Q: What does PBEsol give for the (100) surface of AgZnPO4 in I-4 (12.8 Å film)?
A: The surface energy is 0.5 J/m².